Formula & Space group & Case & Method & VBM depth below vacuum [eV] \\
\hline
Ag2HgGeSeTe3 (010) & Cm & 13.3 Å slab & r²SCAN & 5.56 \\